1. Rb2MgH2F2 (I4/mmm): r2SCAN meta-GGA energy separation between the two highest valence bands 2.26 eV
2. GdPuMn2As2O2 (P4mm): r2SCAN meta-GGA R(450 nm) 33 %, R(550 nm) 36 %, R(633 nm) 35 %, R(650 nm) 34 %
3. tetragonal In3Sn (P4/mmm, no. 123): r2SCAN meta-GGA per-atom electron population of the occupied Sn(5p) states 2.3, occupied Sn 5p band center relative to the Fermi level -3.04 eV
4. monoclinic Tl2Sc2HfTe6 (C2/m, no. 12): r²SCAN+rVV10 thallium electric field gradient (Vzz) -5.41 ×10²¹ V/m², Tl quadrupolar asymmetry parameter ηQ 0.06, scandium electric field gradient (Vzz) -0.82 ×10²¹ V/m², Sc quadrupolar asymmetry parameter ηQ 0.19, magnitude of CQ(Sc) 4.38 MHz, Sc NQR frequency ν_NQR (highest line) 0.935 MHz